Calculated properties

DFT-r2SCAN gives a Ga atom (neighbours O at 1.82, 1.86, 1.88 and 1.90 Å; nearest metal Zn at 3.09 Å) in InGaZnO4 quenched into the amorphous state at 270 K ps⁻¹ (pristine structure from quench run 8) (remark: not checked against measurements; a learned potential made the glass) an initial-state Ga 1s binding energy relative to the average for gallium in the defect-free film of 0.07 eV.